Simulation summary

HISS gives the (11-20) surface of SrPdSb [P63/mmc] (11.2 Å film) (remark: doubtful: it includes the strain energy of another functional's geometry) a surface energy per unit area of 0.95 J/m^2.

DFT (PBEsol) gives the (010) surface plane of orthorhombic Y2Al [No. 62] (5.1 Å film) a surface energy per unit area of 1.13 J/m^2.